Computed values

## Zn4S3Te (R3m, rhombohedral), -3% uniaxial strain parallel to [0001]
PET-OMAD-S (machine-learned potential) results
energy relative to the unstrained structure: 6.368 meV/atom
uniaxial stress (tension positive): -3.195 GPa

## Cs2ZnF5 (P4/mmm, tetragonal), -1% (001) biaxial strain
r2SCAN+SOC results
remark: doubtful: the average over energy may be far from the value at the Fermi level itself, and can even change the other way
electronic DOS in a window of about ±0.2 eV centered on the Fermi energy: 0.860 states/eV per atom

## Ga2SeTe2 (Cc, monoclinic), -1.5% (010) biaxial strain
MACE-MPA-0 (machine-learned potential) results
volume per atom: 30.4 Å³ per atom

## Ag3InGa2Te6 (C2)
r²SCAN results
Ga–neighbour distance averaged over the 4 closest atoms: 2.660 angstrom
In–neighbour distance averaged over the 4 closest atoms: 2.838 angstrom

## LiIBr2 (C2/m, monoclinic)
BLYP results
volume per atom: 35.4 Å³ per atom

## Bi2O2ClBr (P4mm, tetragonal)
LDA results
computed energy band gap: 2.22 eV

## Ag2SnCl6 (R-3, rhombohedral)
PET-MAD-S 1.6 (machine-learned potential) results
ΔH_f: -0.94 eV per atom

## HfZrTi2N2 (Pm, monoclinic)
r²SCAN results
volume per atom: 14.0 Å³ per atom

## Ge3Si2C (I-4m2, tetragonal), -0.5% (001) biaxial strain
r²SCAN results
volume per atom: 17.9 Å³ per atom

## KRbAsOF5 (Imm2, orthorhombic)
GGA-PBEsol results
shear sound speed (polycrystalline): 1.539 km/s
Debye temperature from elastic constants: 200.4 K

## HfTiSn2C4 (P3m1, trigonal), -2% (11-20) biaxial strain
DD-RSH-CAM+SOC results
computed energy band gap: 1.74 eV

## NiAs-type MgTe (P6_3/mmc, hexagonal), strained +1.5% in shear between [1-100] and [11-20]
LDA results
energy relative to the unstrained structure: 0.412 meV/atom
shear stress: 0.352 GPa

## TiPdAl (P63/mmc), -1% biaxial strain in the (0001) plane
r²SCAN results
volume per atom: 15.1 Å³ per atom

## Ag2PbSe2O8 (R-3m, rhombohedral)
r²SCAN results
remark: without LO-TO splitting
ω_max(Γ): 855 cm⁻¹

## TiS (P-6m2, hexagonal), strained +2.25% in shear between [1-100] and [0001]
GFN1-xTB (tight binding) results
electronic DOS in a window of about ±0.2 eV centered on the Fermi energy: 2.178 states/eV per atom
mean magnitude of the group velocity on the Fermi surface: 0.588 10⁵ m/s
energy relative to the unstrained structure: 1.266 meV/atom
shear stress: 1.058 GPa

## BSeCl (Amm2, orthorhombic), +1% uniaxial strain parallel to [010]
EV93 results
computed energy band gap: 2.14 eV